First-principles data

- NaGaSSe, nanosheet, in the InGaSSe lattice: LDA (remark: doubtful) work function 7.6 eV
- Mg2YPO6 [Cc]: MACE-MPA-0 (machine-learned potential) volume 12 Å³ per atom
- Ni6Al7In2 [R3]: GGA-PBE density of states within about 0.4 eV of the Fermi level 0.300 states/eV per atom
- Ni6In2BiSb [Pmm2], -1% (100) biaxial strain: rSCAN density of states within about 0.2 eV of the Fermi level 0.542 states/eV per atom
- CdZnO2 [P3m1]: rSCAN volume 14 Å³ per atom
- MnRu2Co [Imm2]: GGA-PBE formation energy 0.2 eV per atom
- Pb2LaNbO6 [Pmm2], -2% uniaxial strain along [001]: PBE0@PBE theoretical band gap 3.6 eV
- In4BP3Sb2 [R3m]: vdW-DF2 volume 30 Å³ per atom
- Sr2CaTeO6 [C2/m]: GGA-PBEsol electron effective mass 0.49 electron masses
- GeSi2O6 [C2], +2% (001) biaxial strain: rigid-ion Morse (force field) volume 14 Å³ per atom
- Mg3ZnO4 [P4/mmm]: rigid-ion Morse (force field) energy relative to the P3m1 structure -127.7 meV/atom
- Tl2MnCoI6 [P-3m1]: PET-OMat-S (machine-learned potential) lowest optical phonon at the zone centre (negative if imaginary) -31.70 cm⁻¹